Computed values

Formula; Space group; System; Functional; Remark; net magnetic moment μ [μB per atom]
NiCdF4; Cmmm; -; PBEsol; -; 0.33
V3Mg2O8(100) slab; C2/m; 9.8 Å film; HISS; -; 0.23
Ni4Zn; R-3m; (10-11) surface, 6.5 Å film; HSE06; doubtful: the cells may be in different spin or electronic states, so their differences needn't come from the stated change; 0.68
Fe3Mn(0001) slab; P63/mmc; 9.7 Å film; TM; -; 3.05
Cu3PtCo3; R3m; -; PBEsol; -; 0.72
Al2IrCr(110) slab; Fm-3m; 4.2 Å film; PBEsol+SOC; -; 0.98
Fe4NbB2; -; (100)-oriented slab, about 8 Å thick (on the ordered crystal's own axes); r²SCAN; -; 1.41
VCa2O4; -; (010)-oriented slab, about 14 Å thick (on the ordered crystal's own axes), with Mg for the outermost Ca; r²SCAN; -; 0.14